Calculated properties

Crystal & Case & Method & Remark & Shift on doping of the fourth-lowest level into which the conduction band edge splits (minority spin) [eV] & Spectral weight of the fourth-lowest level into which the conduction band edge splits (minority spin) [%] \\
\hline
4H-SiC:Mg (P63mc, 1.56% of C sites, [Mg] = 7.6×10²⁰ cm⁻³) & neutral dopants in a periodic supercell, hexagonal site with 4 Si neighbours, lattice fixed at the undoped host's r2SCAN values, site symmetry m, without spin-orbit coupling & LAK on r²SCAN geometries & not checked against measurements; another form is close in energy, and other methods may prefer it & 0.209 & 9 \\